DFT results

Ag1 Mg1 Zn2 (#123), on the lattice of MgPdZn2 by vdW-DF-cx => DOS near E_F (about ±0.2 eV) 0.277 states/eV per atom, average electron speed at the Fermi level 11.87 10⁵ m/s
Bi1 Cd1 In1 Mg1 (#47), -1.6% uniaxial strain along [001] by vdW-DF-C09 (remark: doubtful: the differences between the cells may be largely numerical noise or rounding; without LO-TO splitting) => top zone-centre optical mode 185 cm⁻¹
K1 Te2 Zr1 (#160) by DFT (r2SCAN) => cell length a 4.156 Å, c-axis lattice parameter 25.41 Å, calculated density 5.055 g/cm3, average nearest-neighbor distance ⟨d_NN⟩ 3.077 Å, mean separation ⟨d⟩ between zirconium and its 6 closest neighbors 2.957 Å
AlZrZnSn (Pmmm) by BLYP => DOS near E_F (about ±0.2 eV) 0.471 states/eV per atom, average electron speed at the Fermi level 5.899 10⁵ m/s
BaIrRhO6 (P312), -0.5% uniaxial strain along [0001] by hybrid DFT (HSE06) (remark: without LO-TO splitting) => top zone-centre optical mode 726 cm⁻¹
K2TeS2 (Cmc21) by DFT (PBEsol) (remark: doubtful) => relative permittivity ε_r (electronic contribution, averaged over directions) 8.003, polarization-averaged long-wavelength refractive index 2.829
Pb4SiGe3 (Pmm2) by SevenNet-l3i5 (machine-learned potential) (remark: doubtful: it relaxed to a cell whose proportions differ from the given one's by over 8%) => V/N 31.3 Å³ per atom
In1 Sb2 Ti6 (#189) by DFT (PBEsol) (remark: doubtful) => resistivity ρ at 300 K 67.6 μΩ·cm
Na1 O9 Rb2 Ta3 (#164) by DFT (r2SCAN) (remark: without LO-TO splitting) => top zone-centre optical mode 895 cm⁻¹
Au1 Cu3 Sn2 (#164) by hybrid DFT (HSE06) => calculated bandgap 0.00 eV
Rb1 Se1 Tl1 (#160) by MACE-MPA-0 (machine-learned potential) => Voigt–Reuss–Hill shear modulus 7.42 GPa, polycrystalline Young's modulus (Hill) 18.95 GPa, second-order elastic constant C11 21.59 GPa, second-order elastic constant C12 6.85 GPa, second-order elastic constant C13 11.69 GPa, second-order elastic constant C33 25.85 GPa
Ba2 Ca1 Nb2 O9 Sr1 (#164) by DFT (PBEsol) (remark: doubtful: the cell and its end members may not have kept one structure) => Ba3SrNb2O9–Ca3SrNb2O9 mixing energy (P-3m1 endmembers as reference) 21.85 meV atom⁻¹
NbPt (Amm2), +1% uniaxial strain along [001] by DFT (r2SCAN) => maximum first-shell bond length around niobium 3.098 Å
Au3 P1 S4 (#121) by MS0 => calculated bandgap 0.00 eV
ordered LiMgSb0.5P0.5 (#99) by SCAN => V/N 21.4 Å³ per atom
NaAg2TiF7 (Cm) by DFT (r2SCAN) => enthalpy of formation -2.64 eV per atom
Nb3 Ni2 Pd1 Ti6 (#65) by MACE-MPA-0 (machine-learned potential) => enthalpy of formation -0.23 eV per atom
Al1 Ru1 Zr1 (#189) by revTPSS => DOS near E_F (about ±0.2 eV) 0.741 states/eV per atom
Ag1 Hf1 S4 Sc1 (#74) by DFT (PBEsol) (remark: without LO-TO splitting) => top zone-centre optical mode 368 cm⁻¹
Ir4 Mg3 Zr1 (#123) by DFT (PBEsol) => calculated bandgap 0.00 eV
O4 V1 Y1 (#141), +1% uniaxial strain along [001] by DFT (r2SCAN) => cell length a 7.110 Å, c-axis lattice parameter 6.359 Å, calculated density 4.212 g/cm3, average nearest-neighbor distance ⟨d_NN⟩ 1.810 Å, shortest V–neighbor distance in the first coordination shell 1.713 Å, maximum first-shell bond length around vanadium 1.713 Å [expt.: unstrained O4 V1 Y1 (I41/amd): density 4.22 g/cm³ (298 K); unstrained O4 V1 Y1 (ZrSiO4 type, I41/amd): a = 7.13 Å]
C1 O1 Zr2 (#166), -0.5% uniaxial strain along [0001] by DFT (PBEsol) => V/N 12.3 Å³ per atom
InTaSe4 (P2/c) by vdW-DF3-opt1 => DOS near E_F (about ±0.4 eV) 0.237 states/eV per atom
Cl4 Pb1 (#15), at 3 GPa by r2SCAN+D3(BJ) => lowest zone-center optical phonon frequency (negative if imaginary) 38.73 cm⁻¹